TASK gives an O vacancy–F complex in the interface region of SiO2 on Si(001), model no. 3 (d_int = 0.4 Å (in a-SiO2, from interface #1)) (remark: one site in one model; shallow levels aren't counted; the passivant doesn't stay bonded at the defect; its rebonding leaves an atom further out short of a bond; its depth differs with its charge) a q(EF = E_VBM), Si of 0.00 e and a defect charge state with the Fermi level at the Si conduction band edge of -1 e.